First-principles data

AlAs2In5P4 (No. 156)
functional: DFT-PBEsol
remark: doubtful: the gap is so narrow that the bands may be inverted
harmonic mean of the directional hole effective masses: 0.088 mₑ

bismuth oxyselenide (No. 139), applied [100]–[001] shear of +1.2%
functional: SCAN
calculated energy band gap: 0.69 eV

Al3As2InN2 (No. 156)
functional: vdW-DF2
V/N: 19.1 Å3/atom

χ-Co3W, under biaxial strain of +1.5% in the (10-10) plane
functional: DFT-PBEsol
min. optical phonon freq. at Γ (imag. as negative): 104.0 1/cm